Within GGA-PBEsol, N diffusion along the Σ7 (0001) twist grain boundary in hcp Ru (remark: the same calculation in r2SCAN missed its lab check) is found to have an energy of the segregated solute minus that at its most stable site in bulk Ru of -1.51 eV.